Calculated properties

At the DD-PBE0 + transition-state theory with r2SCAN prefactors level, H interstitial in amorphous In-Ga-Zn-O (In:Ga:Zn = 2:1:3) (independent structural model 3 with 162 atoms) (remark: a learned potential made the glass; the activation energy is too high, to judge by measurements) shows a log10 of the Arrhenius prefactor of the diffusivity in cm²/s for charge +1 between 100 and 400 °C of -0.9. According to HSE06 (relaxed in HSE06) + transition-state theory with r2SCAN prefactors, O vacancy in amorphous Ga–Zn–O with a cation ratio Ga:Zn of 1:1 (independent structural model 4 with 162 atoms) (remark: a learned potential made the glass; not checked against measurements; corrected for the glass's own relaxation) has a log10 of the Arrhenius prefactor of the diffusivity in cm²/s for charge +2 between 100 and 400 °C of -1.6. At the HISS + transition-state theory with r2SCAN prefactors level, H interstitial in amorphous In-Ga-Zn-O (In:Ga:Zn = 2:1:1) (independent structural model 8 with 171 atoms) (remark: a learned potential made the glass; the activation energy is too high, to judge by measurements) shows a log10 of the Arrhenius prefactor of the diffusivity in cm²/s for charge +1 between 100 and 400 °C of -1.8. At the HSE06 + transition-state theory with r2SCAN prefactors level, a-In₂O₃:H_i (independent structural model 3 with 180 atoms) (remark: a learned potential made the glass; the activation energy is too high, to judge by measurements) shows a log10 of the Arrhenius prefactor of the diffusivity in cm²/s for charge +1 between 100 and 400 °C of -1.8.